First-principles data

Calculations on the Li-H pair (Li_Zn–H_i) in zinc-blende ZnSe (charge state 0, C_3v symmetry) with PBEsol at r2SCAN's lattice (remark: the cell may be too small) yield a defect bond length d_H-Se from a single-k-point calculation in the 64-site supercell of 1.496 Å and a defect bond length d_Li-H from a single-k-point calculation in the 64-site supercell of 2.382 Å.